LDA (VWN) predicts that B2 plutonium selenide has a total magnetic moment per atom of 2.91 μB/atom.

HSE06 gives H$_{4}$MnAs$_{3}$NS$_{6}$ in R3 (+1.5% (0001) biaxial strain) a total magnetic moment per atom of 0.33 μB/atom.

PBEsol predicts that the magnesium manganese arsenide Mg$_{6}$MnAs$_{2}$ in P3 has a total magnetic moment per atom of 0.33 μB/atom.

LDA predicts that the manganese bismuth oxide MnBiO$_{4}$ in I4$_{1}$/amd (FM configuration) has a total magnetic moment per atom of 0.33 μB/atom.

PBEsol gives Y2CoNi3Si4 in P-4m2 a total magnetic moment per atom of 0.05 μB/atom.

PBEsol gives Fe$_{6}$PtPdMn$_{2}$ intermetallic in P4mm (remark: doubtful) a total magnetic moment per atom of 1.15 μB/atom.

PBEsol predicts that Y5CoPd4 in P4/mmm (on the lattice of Y5CoAg4) has a total magnetic moment per atom of 0.07 μB/atom.

LDA predicts that TiHf2NbO8 in C222 has a total magnetic moment per atom of 0.04 μB/atom.

HSE06 gives the cesium osmium bromide CsOsBr$_{6}$ in R-3m (under 4 GPa pressure) a total magnetic moment per atom of 0.38 μB/atom.

LDA (VWN) predicts that the neptunium iron silicide NpFe$_{2}$Si$_{2}$ in I4/mmm (+1.5% (001) biaxial strain) has a total magnetic moment per atom of 0.55 μB/atom.

LDA gives PuNi$_{5}$ intermetallic in P6/mmm (+0.5% (0001) biaxial strain) a total magnetic moment per atom of 0.52 μB/atom.

PBEsol+SOC predicts that VAu$_{3}$ intermetallic in Pm-3m has a total magnetic moment per atom of 0.84 μB/atom.

TM predicts that VHf$_{2}$SeS$_{5}$ in Cm (under 3 GPa pressure) has a total magnetic moment per atom of 0.12 μB/atom.

PBEsol0 gives Ba3IrO6 in C2/m a total magnetic moment per atom of 0.30 μB/atom.

LDA gives OsS$_{2}$Br$_{12}$ in C2/m (under 1.5 GPa pressure) a total magnetic moment per atom of 0.13 μB/atom.

PBEsol gives Os2Fe4GaSn in Amm2 (+2.4% biaxial strain in the (010) plane, other dimensions held) a total magnetic moment per atom of 1.29 μB/atom.

PBEsol gives the iron zinc silicide Fe$_{2}$ZnSi in P4/mmm a total magnetic moment per atom of 0.34 μB/atom.

HSE06+D3(BJ) gives the manganese platinum oxide MnPtO$_{4}$ in C2/m a total magnetic moment per atom of 0.50 μB/atom.

HSE06 gives the zinc manganese oxide Zn$_{2}$MnO$_{3}$ in P-3m1 a total magnetic moment per atom of 0.83 μB/atom.

HSE12s gives GdScCu$_{4}$ intermetallic in Pnnm a total magnetic moment per atom of 1.25 μB/atom.

TASK gives Np$_{2}$Rh$_{2}$Sn intermetallic in P4/mbm ([001] axis strained uniaxially by +1%) a total magnetic moment per atom of 1.50 μB/atom.

r2SCAN predicts that CdMnSi in P4/nmm has a total magnetic moment per atom of 0.00 μB/atom.

r2SCAN gives Pt2Ni9Ge in I4/mmm (I4/mmm order with 67% unlike pairs) a total magnetic moment per atom of 0.54 μB/atom.

r2SCAN gives TaNi7 in Fm-3m (+1.5% uniaxial strain along [110]) (remark: doubtful) a total magnetic moment per atom of 0.29 μB/atom.

BEEF-vdW predicts that MnFePt$_{2}$Ni$_{4}$ intermetallic in Pmm2 has a total magnetic moment per atom of 1.23 μB/atom.

HSE06 gives the sodium strontium iron nitride NaSr$_{2}$Fe$_{2}$N$_{3}$ in C2/c ([100] axis strained uniaxially by -4.5%) a total magnetic moment per atom of 0.00 μB/atom.

LDA gives U$_{3}$Fe$_{2}$NiAl$_{3}$ intermetallic in P-62m a total magnetic moment per atom of 0.29 μB/atom.

HSE06 predicts that UHg$_{2}$ intermetallic in P6/mmm has a total magnetic moment per atom of 1.11 μB/atom.

r2SCAN gives the barium iron fluoride Ba$_{2}$FeF$_{6}$ in I4/mmm (antiferromagnetic order between adjacent (110) planes) a total magnetic moment per atom of 0.00 μB/atom.

N12 predicts that Mo$_{3}$Co$_{3}$Cu intermetallic in R3m (under 8 GPa pressure) has a total magnetic moment per atom of 0.23 μB/atom.

r2SCAN+SOC gives TiCoPtZn intermetallic in F-43m (remark: not the ground state) a total magnetic moment per atom of 0.26 μB/atom.

r2SCAN gives HoIn2O4Cl in P4/mmm (remark: doubtful: the cell isn't fully relaxed) a total magnetic moment per atom of 0.50 μB/atom.